Calculated properties

At the r²SCAN+rVV10 level, the reaction H* + H* → H2(g) (recombinative desorption) with one atom from each of two neighbouring top atoms that aren't dimerised (GeH-H and GeH-H) on H/Ge(001)-(2×1) (surface supercell of 2.56 nm²) shows a zero-point correction to the activation barrier of -0.14 eV and a zero-point correction to the reaction energy (to the separated products) of -0.13 eV.